DFT results

r2SCAN+SOC gives ZrTi3C2S2 (P3m1) a density of states within about 0.4 eV of the Fermi level of 0.292 states/eV per atom. DFT-r2SCAN predicts that Co4Pt4NiRh5 (Pm) has a magnetic moment of 0.95 μB/atom. DFT-HSE06 predicts that Cd substituting for Pd in Ag2PdSn (P-6m2) (1 in 9) (remark: doubtful) has a density of states within about 0.4 eV of the Fermi level of 0.353 states/eV per atom. DFT-PBEsol predicts that a (10-10)-oriented surface of thallium(I) bromide (P6_3/mmc) (11.6 Å slab) has a surface energy of 0.12 J/m2. HISS+SOC gives the (100) surface of Ba2Sr3Ca4 (C2/m) (8.3 Å film) a calculated band gap of 0.00 eV. DFT-PBEsol predicts that the (010) surface of La2PtCuGe4 (Amm2) (6.5 Å film) has a work function of 3.95 eV. optB88-vdW predicts that the (100) surface of Ca2SnO4 (Pbam) (14.3 Å film) (remark: doubtful: it includes the strain energy of another functional's geometry) has a surface energy of 1.91 J/m2. r2SCAN-L predicts that the Cd(Ge) defect in cristobalite-type germania (P4_12_12) (x_Cd = 12.5%) has a net spin moment of the cell of 2 μB and a largest spin moment on one atom of 0.384 μB. DFT-r2SCAN predicts that the Mg(Na) defect in Na4TcO5 (I4) (on 1 of 12 sublattice sites) has a lattice constant a of 7.020 Å, a lattice constant c of 4.974 Å, a mean distance from the doped site to its 6 nearest neighbours of 2.197 Å and a change in volume per atom of -1.668 %. DFT-PBEsol gives the V(Ru)[0] defect (site 1 of 2) in Sr2Ru3O8 (C2/m) (26 atoms per supercell) a density of states within about 0.4 eV of the Fermi level of 0.564 states/eV per atom, a spin polarisation near the Fermi level of 25.72 %, a net spin moment of the cell of 3.986 μB and a largest spin moment on one atom of 0.431 μB. HISS predicts that a (100)-oriented surface of LaTl5S4 (C2/m) (16.6 Å slab) has a calculated smallest direct gap of 1.970 eV. r2SCAN+D3(BJ) gives the Zn(Ni) defect in CdI2-type nickel dioxide (x_Zn = 11.1%) a net spin moment of the cell of 2 μB and a largest spin moment on one atom of 0.288 μB. DFT-r2SCAN predicts that the Ag(Ni) defect in CuAl2-type Ta2Ni (on 1 of 8 sublattice sites) has a substitution energy of 2.47 eV. optB88-vdW gives a (110)-oriented surface of BaAg2Sb2 (P4/nmm) (9.5 Å slab) a calculated band gap of 0.00 eV. DFT (LDA) predicts that Sb4TeSe5 (Cm) (remark: doubtful: it includes the strain energy of another functional's geometry) has an energy of mixing from Sb2Te3 and Sb2Se3 in the R-3m structure of -3.279 meV/atom. DFT-PBEsol predicts that CdHgGeSiP4 (I-4) has a hole mass (harmonic mean over directions) of 0.210 m_e, a shear modulus (Hill average) of 39.65 GPa, a Young's modulus (Hill average) of 101.9 GPa, an elastic constant C11 of 117.3 GPa, an elastic constant C12 of 59.60 GPa and an elastic constant C13 of 62.37 GPa.